InGa2Bi3 [I-4m2], +3% biaxial strain in the (001) plane, other dimensions held
functional: DFT-PBE
avg. NN distance r_NN: 2.890 Å
shortest In–neighbor distance in the first coordination shell: 2.991 Å
maximum distance from In to its first-shell neighbors: 2.991 Å